[PBE0@PBE] t-HfO2, (1 0 0) face, slab thickness = 3.6 Å: calculated energy band gap = 6.31 eV [observed: bulk HfO2 (phase not stated): band gap = 5.55 eV]
[HSE06@PBE] GaAl4P5 (I-4), (1 0 0) face, slab thickness = 4.3 Å: calculated energy band gap = 1.27 eV